Computed values

When ordered ZnSe0.5Te0.5 (P3m1) is calculated with DFT-LDA, the harmonic average of the effective mass of holes over crystal directions is 0.208 m_0, the G_VRH is 27.96 GPa, the E_Hill is 73.03 GPa, the C11 is 102.2 GPa and the C12 is 46.51 GPa.
We ran DFT (PBEsol) on Mg3Zn5O8 (Cm) and found that its harmonic average of the effective mass of holes over crystal directions is 0.703 m_0.
We ran DFT (PBEsol) on Be3Zn3S4Se2 (Cm) and found that its harmonic average of the effective mass of holes over crystal directions is 0.404 m_0.
When Sr2ZrSnO6 (Pmm2) (at the lattice parameters of Ca2ZrSnO6) is calculated with DFT (PBEsol) (remark: doubtful), the harmonic average of the effective mass of holes over crystal directions is 1.732 m_0.